First-principles data

Compound  Space group  Method  Result
Fr2K(CO3)2  C2/m  r2SCAN  interband contribution to ε_2 at 0.5 eV 0.00; interband contribution to ε_2 at 0.75 eV 0.00; interband contribution to ε_2 at 1 eV 0.00; interband contribution to ε_2 at 1.25 eV 0.07; interband contribution to ε_2 at 1.5 eV 3.1; interband contribution to ε_2 at 2 eV 0.78
orthorhombic Pd3PtSb2  Cmc21  r2SCAN  interband contribution to ε_2 at 3 eV 11; interband contribution to ε_2 at 5 eV 7.1
Ca2Rh2ZnSn3  Cm  r2SCAN  interband contribution to ε_2 at 0.5 eV 65; interband contribution to ε_2 at 0.75 eV 36; interband contribution to ε_2 at 1 eV 27; interband contribution to ε_2 at 1.25 eV 19; interband contribution to ε_2 at 1.5 eV 16; interband contribution to ε_2 at 2 eV 12
cubic GdNi7O12  Im-3  r²SCAN+U  interband contribution to ε_2 at 3 eV 5.2; interband contribution to ε_2 at 5 eV 5.9
La3MgAg4  P4/mmm  r2SCAN  interband contribution to ε_2 at 0.5 eV 85; interband contribution to ε_2 at 0.75 eV 37; interband contribution to ε_2 at 1 eV 25; interband contribution to ε_2 at 1.25 eV 21; interband contribution to ε_2 at 1.5 eV 19; interband contribution to ε_2 at 2 eV 15
triclinic Ni2Ge  P-1  r2SCAN  interband contribution to ε_2 at 3 eV 12; interband contribution to ε_2 at 5 eV 12
monoclinic Ba2PdAu2  C2/m  r2SCAN  interband contribution to ε_2 at 0.5 eV 27; interband contribution to ε_2 at 0.75 eV 25; interband contribution to ε_2 at 1 eV 19; interband contribution to ε_2 at 1.25 eV 12; interband contribution to ε_2 at 1.5 eV 12; interband contribution to ε_2 at 2 eV 9.8
tetragonal LaCu4  I-4m2  r2SCAN  interband contribution to ε_2 at 3 eV 11; interband contribution to ε_2 at 5 eV 6.1
hexagonal SrY2Zn6  P6/mmm  r2SCAN  interband contribution to ε_2 at 3 eV 5.4; interband contribution to ε_2 at 5 eV 7.6
tetragonal CoRh2Ir  I4/mmm  r2SCAN  interband contribution to ε_2 at 3 eV 17; interband contribution to ε_2 at 5 eV 5.3
fcc Th  -  r2SCAN  interband contribution to ε_2 at 3 eV 11; interband contribution to ε_2 at 5 eV 5.2
Sc2Ni3Rh  R-3m  r2SCAN  interband contribution to ε_2 at 3 eV 12; interband contribution to ε_2 at 5 eV 8.1
cubic NbVMoFe  F-43m  r2SCAN  interband contribution to ε_2 at 3 eV 25; interband contribution to ε_2 at 5 eV 14
Hf2As  Pnma  r2SCAN  interband contribution to ε_2 at 0.5 eV 38; interband contribution to ε_2 at 0.75 eV 30; interband contribution to ε_2 at 1 eV 27; interband contribution to ε_2 at 1.25 eV 25; interband contribution to ε_2 at 1.5 eV 27; interband contribution to ε_2 at 2 eV 20
tetragonal Mg2Pd5As2  P4/mmm  r2SCAN  interband contribution to ε_2 at 0.5 eV 48; interband contribution to ε_2 at 0.75 eV 40; interband contribution to ε_2 at 1 eV 40; interband contribution to ε_2 at 1.25 eV 37; interband contribution to ε_2 at 1.5 eV 37; interband contribution to ε_2 at 2 eV 17
Y6Mg5Al  Cmmm  r2SCAN  interband contribution to ε_2 at 0.5 eV 34; interband contribution to ε_2 at 0.75 eV 20; interband contribution to ε_2 at 1 eV 17; interband contribution to ε_2 at 1.25 eV 19; interband contribution to ε_2 at 1.5 eV 23; interband contribution to ε_2 at 2 eV 19
LaZrNi8B2  P6/mmm  r2SCAN  interband contribution to ε_2 at 0.5 eV 85; interband contribution to ε_2 at 0.75 eV 60; interband contribution to ε_2 at 1 eV 59; interband contribution to ε_2 at 1.25 eV 38; interband contribution to ε_2 at 1.5 eV 35; interband contribution to ε_2 at 2 eV 25
rhombohedral Sr2Mg3Al  R-3m  r2SCAN  interband contribution to ε_2 at 3 eV 6.6; interband contribution to ε_2 at 5 eV 2.3
tetragonal ordered Zr0.5Ti0.5In  P4/mmm  r2SCAN  interband contribution to ε_2 at 0.5 eV 47; interband contribution to ε_2 at 0.75 eV 38; interband contribution to ε_2 at 1 eV 30; interband contribution to ε_2 at 1.25 eV 28; interband contribution to ε_2 at 1.5 eV 22; interband contribution to ε_2 at 2 eV 16
monoclinic Sr3Mg7Pt4  C2/m  r2SCAN  interband contribution to ε_2 at 0.5 eV 79; interband contribution to ε_2 at 0.75 eV 52; interband contribution to ε_2 at 1 eV 35; interband contribution to ε_2 at 1.25 eV 28; interband contribution to ε_2 at 1.5 eV 23; interband contribution to ε_2 at 2 eV 14
Y4AgIn  P4/mmm  r2SCAN  interband contribution to ε_2 at 3 eV 10; interband contribution to ε_2 at 5 eV 4.9
hexagonal CaMn6Ge6  P6/mmm  r2SCAN  interband contribution to ε_2 at 0.5 eV 58; interband contribution to ε_2 at 0.75 eV 32; interband contribution to ε_2 at 1 eV 21; interband contribution to ε_2 at 1.25 eV 19; interband contribution to ε_2 at 1.5 eV 20; interband contribution to ε_2 at 2 eV 23
tetragonal La2CoInBi  P4/mmm  r²SCAN+rVV10  interband contribution to ε_2 at 3 eV 18; interband contribution to ε_2 at 5 eV 7.2
monoclinic Zr2Au  C2/m  r2SCAN  interband contribution to ε_2 at 0.5 eV 62; interband contribution to ε_2 at 0.75 eV 50; interband contribution to ε_2 at 1 eV 38; interband contribution to ε_2 at 1.25 eV 36; interband contribution to ε_2 at 1.5 eV 31; interband contribution to ε_2 at 2 eV 25
Cu2PS4  I-42m  r2SCAN  interband contribution to ε_2 at 3 eV 1.0; interband contribution to ε_2 at 5 eV 6.6
tetragonal Zr2Pd2Al  P4/mbm  r2SCAN  interband contribution to ε_2 at 3 eV 15; interband contribution to ε_2 at 5 eV 9.2
tetragonal SrZnSbH  P4/nmm  r2SCAN  interband contribution to ε_2 at 0.5 eV 0.05; interband contribution to ε_2 at 0.75 eV 0.03; interband contribution to ε_2 at 1 eV 0.03; interband contribution to ε_2 at 1.25 eV 0.03; interband contribution to ε_2 at 1.5 eV 0.05; interband contribution to ε_2 at 2 eV 0.27
monoclinic AuBiSb2  C2/m  r²SCAN+rVV10  interband contribution to ε_2 at 0.5 eV 85; interband contribution to ε_2 at 0.75 eV 80; interband contribution to ε_2 at 1 eV 65; interband contribution to ε_2 at 1.25 eV 61; interband contribution to ε_2 at 1.5 eV 56; interband contribution to ε_2 at 2 eV 22
orthorhombic WRuP  Pnma  r2SCAN  interband contribution to ε_2 at 3 eV 21; interband contribution to ε_2 at 5 eV 13
Y3Mg3Pd2Zn  P-62m  r2SCAN  interband contribution to ε_2 at 3 eV 9.2; interband contribution to ε_2 at 5 eV 5.4
Hf3CoCu2Al3  P-62m  r2SCAN  interband contribution to ε_2 at 0.5 eV 59; interband contribution to ε_2 at 0.75 eV 38; interband contribution to ε_2 at 1 eV 35; interband contribution to ε_2 at 1.25 eV 25; interband contribution to ε_2 at 1.5 eV 22; interband contribution to ε_2 at 2 eV 21
hexagonal Zr6CoP2  P-62m  r2SCAN  interband contribution to ε_2 at 3 eV 13; interband contribution to ε_2 at 5 eV 12